Calculated properties

- Hf0.5Zr0.5O2/SiO2/Si(001), Si atom (bonded to 4 Si at 2.32 to 2.38 Å; 1.8 Å into the Si from the Si/SiO2 interface at the channel's lower face) in a stack: PBEsol ΔSCF on HSE06 geometries (remark: atoms' shifts narrowly missed their lab check; one small model of the interface; the frozen core made Si's shifts 12% too large in test molecules) Si 2p XPS peak shift towards higher binding energy from the average position inside the elemental silicon -0.16 eV, Si 2p binding-energy shift in the initial-state approximation, referenced to the mean line inside the silicon -0.26 eV, final-state (relaxation) component of the Si 2p chemical shift referenced to the mean peak position inside the silicon 0.10 eV